First-principles data

Q: What does HSE06 hybrid DFT give for ErAgO2 [R-3m, rhombohedral] (remark: 4f moments left out)?
A: The total magnetic moment per atom is 0.00 μB/atom.

Task: estimate the r2SCAN meta-GGA result for HfTa2P [I-4, tetragonal].
Answer: total magnetic moment per atom 0.00 μB/atom

Task: estimate the r2SCANh result for monoclinic SrNb2O6.
Answer: total magnetic moment per atom 0.00 μB/atom

Q: What does r2SCAN meta-GGA give for Hf4CN [I4_1md, tetragonal]?
A: The total magnetic moment per atom is 0.00 μB/atom.

Task: estimate the r2SCAN+rVV10 result for olivine-type Mg2SnSe4.
Answer: total magnetic moment per atom 0.00 μB/atom

Q: What does HSE06 hybrid DFT give for Zn2TaN3 [Cmc2_1, orthorhombic]?
A: The total magnetic moment per atom is 0.00 μB/atom.

Task: estimate the r2SCAN meta-GGA result for Cu2CdGeTe2S2 [Pmn21].
Answer: total magnetic moment per atom 0.00 μB/atom

Q: What does r2SCAN+rVV10 give for Ge8Te7Se [R3m]?
A: The total magnetic moment per atom is 0.00 μB/atom.

Task: estimate the r2SCAN+rVV10 result for RbAg3Te2 [P-1, triclinic].
Answer: total magnetic moment per atom 0.00 μB/atom

Q: What does r2SCAN meta-GGA give for Cu2ZnSiSe2S2 [P1, triclinic]?
A: The total magnetic moment per atom is 0.00 μB/atom.

Task: estimate the r2SCAN+U result for AgCu2(O2)(SO4)2 [P-1, triclinic] (remark: the magnetic order is undecided).
Answer: total magnetic moment per atom 0.20 μB/atom

Task: estimate the HSE06+D3 result for zinc-blende HgTe.
Answer: total magnetic moment per atom 0.00 μB/atom

Q: What does r2SCAN meta-GGA give for Hf2ZrCo2Si3 [Cmcm, orthorhombic]?
A: The total magnetic moment per atom is 0.18 μB/atom.

Task: estimate the r2SCAN0 result for magnetoplumbite-type CaAl12O19.
Answer: total magnetic moment per atom 0.00 μB/atom

Q: What does r2SCAN meta-GGA give for Sc2CoIn [P4/mmm, tetragonal] (remark: the magnetic order is undecided)?
A: The total magnetic moment per atom is 0.25 μB/atom.

Task: estimate the r2SCANh result for Y2ZnO4 [Fd-3m, cubic].
Answer: total magnetic moment per atom 0.00 μB/atom

Task: estimate the r2SCAN meta-GGA result for BaGa12O19 [P6_3mc, hexagonal].
Answer: total magnetic moment per atom 0.00 μB/atom

Task: estimate the r2SCAN meta-GGA result for Ti2N2F [I4/mmm, tetragonal].
Answer: total magnetic moment per atom 0.00 μB/atom

Q: What does r2SCAN meta-GGA give for Sc2IrO6 [P4_2/mnm, tetragonal]?
A: The total magnetic moment per atom is 0.00 μB/atom.

Task: estimate the r2SCAN+U result for PbCr2SeO8 [Cmmm].
Answer: total magnetic moment per atom 0.00 μB/atom

Q: What does r2SCAN+rVV10 give for Ag2S3 [Fdd2, orthorhombic]?
A: The total magnetic moment per atom is 0.00 μB/atom.

Task: estimate the r2SCAN meta-GGA result for Ti2Ni-type Mg2Pd.
Answer: total magnetic moment per atom 0.00 μB/atom

Q: What does r2SCAN meta-GGA give for HoCd3Pb [Imma] (remark: 4f moments left out)?
A: The total magnetic moment per atom is 0.00 μB/atom.

Q: What does rev-vdW-DF2 give for Hg3BeS4 [I-42m, tetragonal]?
A: The total magnetic moment per atom is 0.00 μB/atom.